Calculated properties

Calculations on CdF2·H2O (C2) with r²SCAN+rVV10 yield a mass density of 4.47 g/cc and an atomisation energy per atom of 3.52 eV atom⁻¹.
Calculations on hexagonal WRuB4 (P-6m2, No. 187) with r²SCAN yield a mean atomic volume of 9 Å³/atom.
With r²SCAN, we obtain for tetragonal Ba2MgZnAs2F2 (P-4m2, No. 115) a net magnetization of 0.0 μB per atom.
With r²SCAN, we obtain for the (001) face of Ruddlesden-Popper SrLa2Al2O7 (I4/mmm, No. 139) an ionization energy (IE) calculated with a semilocal XC functional of 4.23 eV and a CBM depth below vacuum (semi-local functional) of 0.92 eV.
With r²SCAN, we obtain for the (001) face of monoclinic Zn18Ga3Al20As19S20 (Cm, No. 8) (remark: may be polar) a surface energy of 0.8 J m-2.
Calculations on rock-salt LaP with r²SCAN yield a net magnetization of 0.0 μB per atom.
Calculations on rhombohedral InGaO3 (R3c, No. 161) with r²SCAN yield a static dielectric constant ε_0 of 14.
Calculations on the (116) surface of InAlBi2 (I-42d) with r²SCAN+rVV10 yield a surface energy of 0.6 J m-2.